DFT results

PBEsol run on triclinic Cu3Nb2O8 (space group P-1), lutetium at the niobium position (Lu_Nb), substituted fraction x = 1/4 (remark: not the ground state; doubtful: two programs disagree under PBEsol) finished: DOS within ~0.4 eV of E_F = 0.324 states/eV per atom, spin polarization near the Fermi level = -11.00 %, total magnetization of the cell = 1.991 μ_B
PBEsol run on trigonal TaSi2 (tantalum disilicide) (space group P3_112), gallium at the tantalum position (Ga_Ta), substituted fraction x = 1/9 (remark: doubtful: the average over energy may be far from the value at the Fermi level itself, and can even change the other way) finished: DOS within ~0.4 eV of E_F = 0.301 states/eV per atom
PBEsol run on HfZr3WC5 (space group R3m), neutral Zr vacancy (site 1 of 3), 30-atom cell finished: DOS within ~0.4 eV of E_F = 0.401 states/eV per atom
BLYP run on monoclinic In3B2P2As3 (space group Cm) finished: DOS within ~0.4 eV of E_F = 0.050 states/eV per atom
r2SCAN run on monoclinic NaLi3PtO4 (space group Cm) (remark: doubtful: a missing or small moment may come from starting with too little spin, or none) finished: DOS within ~0.4 eV of E_F = 0.686 states/eV per atom
r2SCAN run on orthorhombic V4Ru8Ga3Si (space group Pmmm) finished: DOS within ~0.4 eV of E_F = 0.509 states/eV per atom, alloy formation enthalpy from the P42/mmc parent compounds VRu2Ga and VRu2Si = 2.988 meV/atom
PBEsol run on tetragonal Ru2NiCuAl2 (space group P4mm), neutral ruthenium vacancy defect (v_Ru) (next to 8 Al, 1 Ni and 5 Ru), 24 atoms per supercell finished: DOS within ~0.4 eV of E_F = 0.861 states/eV per atom
r2SCAN run on InTe (space group Fm-3m) finished: DOS within ~0.4 eV of E_F = 0.433 states/eV per atom
HSE06 run on tetragonal YZnIn2 (space group P4/mmm), neutral indium vacancy defect (v_In), 32 atoms per supercell finished: DOS within ~0.4 eV of E_F = 0.372 states/eV per atom
r2SCAN run on trigonal TaNb4VC3 (space group P3m1), silicon at the carbon position (Si_C) (next to 3 Nb and 3 V), substituted fraction x = 1/12 finished: DOS within ~0.4 eV of E_F = 0.471 states/eV per atom
HSE12s run on monoclinic LaYNi2Ge4 (space group C2), antimony at the germanium position (Sb_Ge) (site 1 of 4), substituted fraction x = 1/16 finished: DOS within ~0.4 eV of E_F = 0.332 states/eV per atom
HSE06+D3(BJ) run on trigonal Ta2Mo2S5Se3 (space group P3m1), scandium at the tantalum position (Sc_Ta) (next to 3 S and 3 Se), substituted fraction x = 1/6 finished: DOS within ~0.4 eV of E_F = 0.260 states/eV per atom
PBEsol run on spinel GeCu2O4 (space group I4_1/amd), nickel at the copper position (Ni_Cu), substituted fraction x = 1/8 (remark: not the ground state; doubtful: it relaxed to a cell whose proportions differ from the given one's by over 8%) finished: DOS within ~0.4 eV of E_F = 0.313 states/eV per atom, spin polarization near the Fermi level = -21.41 %, total magnetization of the cell = 8.037 μ_B, maximum local spin moment = 1.347 μ_B
rMS-RPBEl run on trigonal Ge2Si5C (space group P3m1) finished: DOS within ~0.4 eV of E_F = 0.061 states/eV per atom
PBEsol run on Hf2Si (space group I4/mcm), Ir substituting for Si, 1 in 8 finished: DOS within ~0.4 eV of E_F = 0.679 states/eV per atom
PBEsol run on trigonal HfTi3Al2 (space group P-3m1), zirconium at the titanium position (Zr_Ti) (14-fold site), 11.1% Zr-doped finished: DOS within ~0.4 eV of E_F = 0.974 states/eV per atom